Calculated properties

Within DFT-r2SCAN, β-Ga2O3 (C2/m) with Se on 4.17% of the Ga sites (1.6×10²¹ cm⁻³) (periodic array of neutral dopants, site beside 4 O, at the undoped r2SCAN lattice, site symmetry m, no spin-orbit coupling) (remark: not checked against measurements; another form is close in energy, and other methods may prefer it) is found to have a mean energy of the majority-spin Se p level in the conduction band (above the valence band edge) of 4.79 eV, a bottom of the majority-spin Se p level in the conduction band (above the valence band edge) of 4.36 eV, a top of the majority-spin Se p level in the conduction band (above the valence band edge) of 5.32 eV, a filling of the majority-spin Se p level in the conduction band of 0.0 % and a share on Se of the majority-spin Se p level in the conduction band of 39 %.